Mg6Ta2SiC (space group P3m1)
functional: DFT (r2SCAN)
computed energy gap: 0.0 eV

2H-SnS2
functional: r2SCAN+rVV10
wavenumber of the softest optical phonon: 208 cm-1
highest phonon frequency at Γ with the non-analytical term correction: 359 cm-1